Relaxed structures from a DFT study of interstitial C in InAl7N8 (Cm)

They can include metastable forms and reference structures, such as a clean host or a free molecule. Learned potentials proposed many of the starting structures, and made any amorphous part.

A periodic cell (Al28CIn4N32, atomic moments summing to 1.2 μB), relaxed in r2SCAN with forces of up to 0.10 eV/Å left:
65
Lattice="-5.0701 6.3149 5.4776 5.0701 6.3149 -5.4776 -5.1002 6.3149 -5.4806" pbc="T T T"
Al 0.019 11.013 -8.136
N -0.728 9.447 -7.415
Al -2.618 9.433 -7.267
Al -2.509 12.624 -7.309
N -0.588 12.626 -7.296
Al -2.619 15.817 -7.27
N -2.997 6.312 -5.472
In 4.967 6.309 -5.473
In 0.028 9.412 -5.464
Al -5.084 9.5 -5.456
N -3.164 9.469 -5.455
In -5.064 12.626 -5.482
N -2.957 12.626 -5.477
Al -5.082 15.752 -5.455
N -3.162 15.784 -5.457
N 2.137 9.468 -5.449
Al -0.036 12.626 -5.443
C 2.381 6.301 -5.127
Al -2.527 11.029 -4.565
Al -2.526 14.223 -4.568
Al -2.624 7.909 -4.49
N -5.763 10.943 -4.49
N -0.655 11.138 -4.49
N -5.763 14.309 -4.49
N -0.752 7.791 -4.439
N -5.604 8.068 -4.409
Al 2.709 8.062 -4.356
N -5.603 17.181 -4.407
N -3.195 10.999 -2.78
N -3.194 14.257 -2.788
N -3.164 4.715 -2.659
N 1.906 4.706 -2.651
Al -0.019 4.752 -2.729
Al -5.052 7.922 -2.66
N -3.165 7.908 -2.657
Al -0.02 7.871 -2.728
N 1.905 7.913 -2.654
Al -5.131 11.043 -2.744
Al -0.033 11.048 -2.741
Al -5.129 14.209 -2.744
N -0.692 6.311 -1.951
Al -2.622 12.63 -2.026
N -0.729 12.627 -2.002
N -5.799 9.488 -1.941
Al -7.706 12.625 -1.875
N -5.846 12.625 -1.94
Al -2.489 3.139 -1.815
N -0.581 3.152 -1.815
Al -2.575 6.311 -1.802
Al -2.489 9.484 -1.812
N -0.581 9.472 -1.813
N -3.71 12.657 -0.487
Al -5.512 12.63 -0.053
N -3.156 6.31 0.032
In -5.043 9.524 0.011
N -2.936 9.464 0.029
Al -2.535 4.753 0.951
N -5.724 7.799 0.986
Al -2.535 7.867 0.951
Al -7.691 11.03 0.985
N -5.816 11.15 1.034
Al -2.361 10.867 1.124
N -3.208 4.731 2.746
Al -5.102 7.89 2.736
N -3.207 7.89 2.747

A periodic cell (Al28CIn4N32, atomic moments summing to 1.2 μB), relaxed in r2SCAN with forces of up to 0.29 eV/Å left:
65
Lattice="-5.0701 6.3149 5.4776 5.0701 6.3149 -5.4776 -5.1002 6.3149 -5.4806" pbc="T T T"
Al 0.011 11.004 -8.146
N -0.716 9.438 -7.407
Al -2.609 9.439 -7.267
Al -2.51 12.611 -7.32
N -0.595 12.612 -7.297
Al -2.618 15.783 -7.302
N 1.259 6.817 -5.661
N -2.949 6.313 -5.471
Al -0.547 6.378 -5.468
In 0.039 9.409 -5.454
Al -5.115 9.495 -5.459
N -3.196 9.487 -5.454
N 2.153 9.496 -5.464
In -5.061 12.62 -5.486
N -2.956 12.623 -5.484
N -3.154 15.764 -5.467
Al -0.032 12.62 -5.443
Al -5.077 15.743 -5.446
Al -2.517 14.206 -4.556
Al -2.676 7.94 -4.473
Al 2.625 7.981 -4.464
N -5.746 10.945 -4.474
Al -2.535 11.038 -4.546
N -0.661 11.139 -4.486
N -5.742 14.297 -4.469
N -0.843 7.863 -4.389
N -5.661 8.033 -4.443
N -5.615 17.185 -4.421
N -3.161 14.222 -2.758
N -3.168 4.708 -2.677
N 1.914 4.707 -2.684
Al -0.012 4.751 -2.735
Al -5.094 7.907 -2.68
N -3.209 7.91 -2.651
Al -0.042 7.874 -2.725
N 1.893 7.874 -2.717
Al -5.124 11.036 -2.727
N -3.189 11.028 -2.725
Al -0.009 11.037 -2.749
Al -5.099 14.192 -2.719
N -0.702 6.306 -1.954
N -5.805 9.473 -1.95
N -0.636 12.63 -2.019
Al -7.68 12.612 -1.882
N -5.803 12.61 -1.898
Al -2.525 12.623 -1.948
Al -2.483 3.143 -1.824
N -0.574 3.151 -1.826
Al -2.591 6.309 -1.809
Al -2.491 9.474 -1.801
N -0.575 9.472 -1.798
N -3.15 6.3 0.034
N -2.939 9.421 0.029
In -5.045 9.517 -0.005
In -0.052 12.607 -0.006
C -2.69 12.481 0.088
Al -2.516 4.748 0.95
N -5.716 7.798 0.983
Al -2.518 7.85 0.957
Al -7.677 11.011 0.98
N -5.8 11.152 1.027
Al -2.374 10.854 1.077
N -3.187 4.717 2.742
Al -5.068 7.897 2.722
N -3.175 7.885 2.752

A periodic cell (Al28CIn4N32, atomic moments summing to 1.1 μB), relaxed in r2SCAN with forces of up to 0.24 eV/Å left:
65
Lattice="-5.0701 6.3149 5.4776 5.0701 6.3149 -5.4776 -5.1002 6.3149 -5.4806" pbc="T T T"
Al -0.029 11.07 -8.112
N -0.715 9.479 -7.396
Al -2.604 9.479 -7.285
Al -2.52 12.635 -7.292
N -0.614 12.663 -7.274
Al -2.769 15.794 -7.246
N 1.931 6.299 -5.451
N 2.094 9.479 -5.455
In -5.093 12.691 -5.483
N -2.988 12.665 -5.463
In -5.093 18.897 -5.483
Al -5.118 9.479 -5.444
N -3.165 9.479 -5.442
In -0.017 9.48 -5.431
N -3.016 15.794 -5.277
Al -4.926 15.794 -5.061
N -0.682 7.727 -4.546
Al -2.565 7.883 -4.534
Al 2.548 7.893 -4.543
N -5.757 7.997 -4.504
N -5.757 10.962 -4.504
Al -2.565 11.075 -4.534
N -0.682 11.232 -4.546
Al -2.483 14.187 -4.458
N -5.757 14.304 -4.353
N -5.757 17.284 -4.353
Al 0 7.774 -2.835
Al 0 11.184 -2.835
N -3.183 4.736 -2.671
Al -0.003 4.747 -2.695
N 1.903 4.751 -2.691
N 1.901 7.844 -2.749
Al -5.176 7.915 -2.745
N -3.27 7.886 -2.744
Al -5.176 11.044 -2.745
N -3.27 11.073 -2.744
N -3.183 14.222 -2.67
Al -5.098 14.203 -2.635
N -0.914 9.48 -2.419
N -0.733 6.323 -1.96
N -5.876 9.479 -1.971
N -0.733 12.635 -1.959
Al -2.716 9.479 -1.904
Al -2.506 3.165 -1.801
N -0.585 3.164 -1.805
Al -2.62 6.342 -1.818
Al -7.59 12.639 -1.815
N -5.684 12.611 -1.797
Al -2.62 12.617 -1.818
C 0.016 9.478 -1.449
N -3.139 6.345 0.027
Al -5.08 6.364 0.013
In -5.117 9.48 -0.02
N -2.958 9.48 -0.032
N -8.058 12.609 0.014
Al -5.08 12.595 0.013
Al -2.522 4.751 0.935
N -5.686 7.788 1.041
Al -2.528 7.918 0.967
Al -2.528 11.041 0.967
Al -7.554 11.086 1.019
N -5.686 11.171 1.041
N -3.169 4.8 2.728
Al -5.074 7.897 2.783
N -3.167 7.893 2.786

A periodic cell (Al56CIn8N64, atomic moments summing to 1.1 μB), relaxed in r2SCAN with forces of up to 0.11 eV/Å left:
129
Lattice="-10.1702 -6.3149 -0.003 10.1702 -6.3149 0.003 0.0301 -6.3149 10.9582" pbc="T T T"
N -2.979 -9.472 0.013
Al -0.03 -9.472 0.041
N 1.924 -9.473 0.027
N -8.05 -6.326 0.02
Al -5.09 -6.303 0.04
N -3.142 -6.299 0.022
N 2.12 -6.305 0.022
Al 5.08 -6.327 0.043
N 7.028 -6.331 0.025
In -5.074 -3.158 0.002
In 5.065 -3.158 0
N 2.09 -3.158 0.201
Al 0.183 -3.158 0.415
Al -2.533 -11.054 0.95
Al 2.545 -11.05 0.958
N -0.651 -10.957 1
N -0.651 -7.988 1
Al -7.552 -7.859 1.017
Al -2.533 -7.891 0.951
Al 2.545 -7.895 0.958
Al 7.653 -7.909 0.955
N -5.688 -7.759 1.034
N 4.426 -7.787 1.017
N 4.483 -4.871 1.037
N -5.744 -4.843 1.015
Al 2.619 -4.772 1.02
Al -2.518 -4.721 0.952
N -0.648 -4.649 1.119
N -0.648 -1.666 1.118
Al -0.007 -11.034 2.749
Al -0.008 -7.912 2.749
Al 0.01 -14.203 2.833
Al -5.064 -11.075 2.773
N -3.158 -11.072 2.767
Al 5.083 -11.064 2.759
N 1.91 -11.038 2.766
N -8.245 -7.901 2.803
Al -5.064 -7.87 2.773
N -3.158 -7.873 2.767
N 1.91 -7.907 2.766
Al 5.083 -7.881 2.758
N 6.997 -7.888 2.76
N -3.174 -4.742 2.757
Al 0.01 -4.743 2.834
N 1.925 -4.729 2.807
N -0.701 -9.473 3.513
N -5.781 -6.308 3.527
N 4.389 -6.322 3.529
Al -2.492 -12.638 3.649
Al 2.59 -9.472 3.649
Al -2.492 -6.307 3.65
N -0.693 -3.158 3.557
N -0.574 -12.62 3.671
Al 2.505 -12.621 3.67
Al -7.565 -9.473 3.676
N -5.644 -9.472 3.669
Al -2.584 -9.473 3.65
N 4.512 -9.472 3.667
Al 7.581 -9.473 3.664
N -0.574 -6.326 3.672
Al 2.505 -6.325 3.671
In 0.019 -15.787 5.509
Al 0 -12.66 5.487
N -2.965 -12.647 5.474
N 1.947 -12.633 5.508
In 5.101 -12.626 5.489
N -8.047 -9.472 5.499
Al -5.098 -9.472 5.522
N -3.142 -9.472 5.504
In 0.01 -9.473 5.477
N 2.126 -9.473 5.479
Al 5.078 -9.472 5.514
N 7.027 -9.472 5.514
N -2.965 -6.298 5.475
Al 0.001 -6.284 5.488
N 1.947 -6.311 5.509
In 5.101 -6.319 5.488
Al -2.535 -14.209 6.442
Al 2.548 -14.209 6.442
N -0.654 -11.213 6.406
Al -2.531 -11.069 6.413
Al -7.622 -11.05 6.439
Al 2.57 -11.046 6.424
Al 7.636 -11.05 6.446
Al -2.53 -7.875 6.413
Al 2.57 -7.899 6.425
N -0.654 -7.732 6.406
N -0.652 -14.097 6.503
N -5.752 -10.94 6.484
N 4.442 -10.931 6.497
N -5.752 -8.004 6.484
N 4.441 -8.013 6.498
N -0.652 -4.847 6.505
Al 0.018 -11.173 8.119
Al 0.018 -7.772 8.12
N -3.186 -14.237 8.249
Al -0.007 -14.199 8.245
Al 5.042 -14.204 8.228
Al -5.128 -11.055 8.225
N -3.236 -11.077 8.202
N 1.92 -11.099 8.212
Al 10.164 -11.06 8.249
N -3.236 -7.867 8.202
N 1.92 -7.846 8.212
N 1.911 -14.191 8.256
N -8.26 -11.068 8.253
Al 5.059 -11.018 8.252
N 6.984 -11.021 8.253
Al 5.059 -7.926 8.251
N -0.884 -9.472 8.53
N -0.718 -12.629 8.996
N -5.781 -9.472 9.003
Al -2.687 -9.472 9.036
N 4.317 -9.472 9.017
N -0.718 -6.316 8.996
Al -2.491 -15.787 9.144
N -0.567 -15.787 9.149
Al 2.495 -15.787 9.138
Al -7.571 -12.633 9.143
Al -2.609 -12.633 9.123
Al 2.6 -12.626 9.145
Al 7.561 -12.626 9.125
N -5.66 -12.637 9.156
N 4.511 -12.622 9.159
Al 2.368 -9.472 9.196
C 0.026 -9.473 9.515
In 0.038 -12.584 10.946
N -2.909 -9.472 10.91
In 0.038 -6.361 10.946

A periodic cell (Al28CIn4N32, charge -1, atomic moments summing to 0.5 μB), relaxed in r2SCAN with forces of up to 0.10 eV/Å left:
65
Lattice="-5.0701 6.3149 5.4776 5.0701 6.3149 -5.4776 -5.1002 6.3149 -5.4806" pbc="T T T"
Al -0.022 11.072 -8.1
N -0.706 9.48 -7.381
Al -2.597 9.479 -7.277
Al -2.515 12.632 -7.298
N -0.609 12.664 -7.267
Al -2.914 15.795 -7.262
Al -5.107 9.479 -5.45
N 2.097 9.479 -5.459
In -5.089 12.715 -5.491
N -2.984 12.667 -5.462
In -5.089 18.873 -5.491
N -3.156 9.48 -5.437
In -0.022 9.48 -5.406
N -3.027 15.794 -5.238
Al -4.985 15.793 -5.082
Al 2.56 7.881 -4.557
N -0.673 7.714 -4.544
Al -2.555 7.882 -4.524
N -5.744 7.991 -4.523
N -5.744 10.967 -4.523
Al -2.555 11.077 -4.523
N -0.673 11.245 -4.544
Al -2.487 14.195 -4.456
N -5.775 14.293 -4.321
N -5.774 17.294 -4.323
Al 0.016 7.842 -2.815
N 1.933 7.793 -2.793
Al 0.017 11.115 -2.815
N -3.177 4.744 -2.66
N 1.901 4.741 -2.681
Al -0.004 4.758 -2.692
Al -5.196 7.922 -2.748
N -3.289 7.887 -2.748
Al -5.196 11.037 -2.748
N -3.289 11.071 -2.747
N -3.177 14.215 -2.66
Al -5.092 14.202 -2.621
N -0.937 9.48 -2.429
N -0.726 6.342 -1.969
N -5.922 9.479 -1.982
N -0.726 12.615 -1.969
Al -2.687 9.479 -1.899
Al -2.503 3.164 -1.802
N -0.584 3.164 -1.808
Al -2.614 6.359 -1.826
Al -7.585 12.642 -1.821
N -5.679 12.61 -1.788
Al -2.614 12.599 -1.826
C 0.124 9.48 -1.457
Al -5.075 6.369 0.017
N -3.135 6.356 0.013
In -5.141 9.479 -0.045
N -2.971 9.479 -0.022
N -8.054 12.607 0.015
Al -5.075 12.589 0.018
N -3.135 12.602 0.014
Al -2.51 4.763 0.92
N -5.685 7.792 1.044
Al -2.538 7.918 0.976
Al -2.538 11.04 0.975
Al -7.557 11.079 1.021
N -5.685 11.166 1.044
N -3.136 4.852 2.685
Al -5.074 7.885 2.786
N -3.169 7.904 2.797

A periodic cell (Al56CIn8N64, charge -1, atomic moments summing to 0.5 μB), relaxed in r2SCAN:
129
Lattice="-10.1702 -6.3149 -0.003 10.1702 -6.3149 0.003 0.0301 -6.3149 10.9582" pbc="T T T"
N -3.001 -9.473 0.02
Al -0.036 -9.473 0.042
N 1.92 -9.472 0.036
N -8.053 -6.327 0.02
Al -5.098 -6.304 0.042
N -3.15 -6.301 0.03
N 2.116 -6.303 0.024
Al 5.073 -6.326 0.044
N 7.021 -6.331 0.033
In -5.078 -3.158 0.004
N 2.077 -3.158 0.248
Al 0.123 -3.166 0.399
Al -2.542 -11.052 0.955
Al 2.537 -11.055 0.959
N -0.657 -10.959 1.002
N -0.657 -7.987 1.002
Al -7.562 -7.868 1.021
Al -2.543 -7.894 0.955
Al 2.537 -7.889 0.959
Al 7.648 -7.906 0.967
N -5.692 -7.754 1.042
N 4.421 -7.787 1.022
N 4.479 -4.875 1.044
N -5.75 -4.843 1.02
Al 2.609 -4.762 1.024
Al -2.524 -4.727 0.966
N -0.665 -1.656 1.143
N -0.668 -4.666 1.151
Al 0.011 -14.203 2.84
Al -5.065 -11.073 2.775
N -3.158 -11.072 2.777
Al 5.075 -11.065 2.765
Al -0.012 -11.039 2.752
N 1.907 -11.036 2.768
N -8.246 -7.898 2.815
Al -5.066 -7.872 2.775
N -3.158 -7.873 2.778
Al -0.013 -7.907 2.752
N 1.907 -7.908 2.768
Al 5.076 -7.88 2.764
N 6.986 -7.886 2.772
N -3.186 -4.746 2.771
Al 0.011 -4.745 2.844
N 1.924 -4.732 2.818
N -0.698 -9.473 3.514
N -5.783 -6.311 3.532
N 4.389 -6.319 3.533
N -0.693 -3.158 3.568
Al -2.49 -12.638 3.661
N -0.574 -12.622 3.682
Al 2.503 -12.621 3.672
Al -7.567 -9.472 3.678
N -5.643 -9.472 3.676
Al -2.579 -9.473 3.662
Al 2.584 -9.472 3.657
N 4.506 -9.472 3.668
Al 7.582 -9.473 3.666
Al -2.49 -6.307 3.663
N -0.574 -6.325 3.684
Al 2.504 -6.323 3.67
In 0.016 -15.787 5.524
Al 0.004 -12.652 5.499
In -5.064 -12.626 5.489
N -2.964 -12.642 5.484
N 1.949 -12.638 5.5
In 5.106 -12.632 5.494
N -8.047 -9.471 5.503
Al -5.093 -9.471 5.529
N -3.139 -9.472 5.514
In 0.008 -9.472 5.491
N 2.129 -9.471 5.482
Al 5.083 -9.473 5.515
N 7.03 -9.473 5.512
N -2.963 -6.304 5.486
Al 0.007 -6.292 5.499
N 1.952 -6.303 5.497
Al -2.541 -14.209 6.449
Al 2.546 -14.206 6.446
N -0.646 -11.215 6.413
Al -7.624 -11.051 6.443
Al -2.516 -11.065 6.432
Al 2.577 -11.053 6.426
Al -2.512 -7.88 6.434
Al 2.581 -7.886 6.42
N -0.642 -7.728 6.413
N -0.656 -14.092 6.511
Al 7.631 -11.051 6.453
N -5.754 -10.936 6.489
N 4.451 -10.934 6.487
N -5.755 -8.007 6.49
N 4.454 -8.01 6.485
N -0.655 -4.851 6.511
Al 0.027 -11.109 8.146
Al 0.038 -7.842 8.146
Al 5.045 -14.205 8.234
Al -5.126 -11.053 8.231
N -3.245 -11.077 8.21
N 1.943 -11.147 8.179
N -3.243 -7.871 8.211
N 1.954 -7.786 8.17
N -3.197 -14.235 8.254
Al -0.01 -14.188 8.254
N 1.908 -14.199 8.259
N -8.262 -11.056 8.255
Al 10.161 -11.072 8.258
Al 5.033 -11.008 8.257
N 6.974 -11.026 8.257
Al 5.031 -7.935 8.256
N -0.901 -9.47 8.534
N -0.72 -12.616 8.995
N -5.789 -9.471 9.006
N 4.276 -9.471 9.015
N -0.716 -6.332 8.993
Al -2.508 -15.788 9.149
Al 2.488 -15.785 9.144
Al -7.569 -12.628 9.134
Al -2.612 -12.628 9.126
Al 2.599 -12.625 9.139
Al 7.562 -12.634 9.129
Al -2.649 -9.475 9.056
N -0.581 -15.787 9.154
N -5.658 -12.63 9.161
N 4.51 -12.626 9.164
Al 2.214 -9.462 9.188
C 0.159 -9.467 9.508
In 0.03 -12.569 10.947
N -2.918 -9.475 10.934
In 5.051 -9.472 10.943
In 0.031 -6.376 10.946
